First-principles data

Within r2SCAN, harmonic, ZrNiCd (space group Cmcm) is found to have a min. optical phonon freq. at Γ (DFT-r2SCAN, neg. if imag.) of 78 cm^-1, a largest vibrational wavenumber at the Brillouin-zone centre (r2SCAN, LO shift omitted) of 246 cm^-1, a minimum r2SCAN phonon frequency at cell-doubling zone-boundary points (negative if imaginary) of -20 cm^-1, a frequency of the most unstable phonon mode from r2SCAN (negative, or 0 if all modes are stable) of -20 cm^-1 and an upper limit of the r2SCAN phonon spectrum of 268 cm^-1.